Calculated properties

crystal; case; functional; remark; result
C dangling bond (backed by three C, a C on a Si site of the top layer) with added SH near the interface of SiO2 on the polar faces of 4H-SiC (model 4); distance from interface 1 1.1 Å, within 4H-SiC, (0001) Si-face in contact with SiO2; r2SCAN meta-GGA; "one site in one model; the site was built around H, so may be tight; a lower structure may be missing; its depth differs with its charge; not checked against measurements"; "binding energy (positive if bound) relative to a free SH radical, charge +1 before and after 0.55 eV; binding energy (positive if bound) relative to a free SH radical, charge 0 before and after 1.87 eV; binding energy (positive if bound) relative to a free SH radical (Fermi level at the VBM of 4H-SiC) 0.82 eV; binding energy (positive if bound) relative to a free SH radical (Fermi level at mid-gap of 4H-SiC) 1.87 eV; binding energy (positive if bound) relative to a free SH radical (Fermi level at the CBM of 4H-SiC) 1.87 eV"
a Ge dangling bond (backed by two Ge and one O) with added SH near the interface of HfO2 on Ge(001); 0.3 Å into the Ge from interface 2, the lower (001) face of Ge against HfO2; HSE06 hybrid DFT; "one site in one model; the site was built around H, so may be tight; a lower structure may be missing; not checked against measurements"; binding energy (positive if bound) relative to a free SH radical, charge +1 before and after 1.23 eV
SH-decorated Si dangling bond with three Si back-bonds near the Al2O3/Si(001) interface; 0.9 Å into the silicon from its upper (001) interface with Al2O3 (interface 1); HSE06 hybrid DFT; "one site in one model; the site was built around H, so may be tight; a lower structure may be missing; the passivant also bonds to other atoms; not checked against measurements"; "binding energy (positive if bound) relative to a free SH radical, charge 0 before and after 1.70 eV; ΔEb (positive if bound) relative to a free SH radical for EF = E_VBM(Si) 1.65 eV; SH binding energy vs. the free radical, positive when bound, EF at Si mid-gap 1.70 eV; passivation energy relative to a free SH radical (positive for binding), EF at the conduction-band edge of Si 1.16 eV"
an As dangling bond (backed by one Al, one Ga and one In) with added SH near the interface of Al2O3 on As-terminated In0.5Ga0.5As(001); 0.8 Å into the In0.5Ga0.5As from interface 2, the lower As-terminated (001) face of In0.5Ga0.5As against Al2O3; HISS; "one site in one model; the defect moves or rebonds away from this site; the site was built around H, so may be tight; a lower structure may be missing; the passivant also bonds to other atoms; includes a wider rearrangement of the stack; a nearby site is lower; a lower state of another sort isn't counted; not checked against measurements"; "SH removal energy to a free SH radical with EF at the In0.5Ga0.5As valence-band maximum 1.37 eV; SH binding energy vs. the free radical, positive when bound, EF at In0.5Ga0.5As mid-gap 1.78 eV"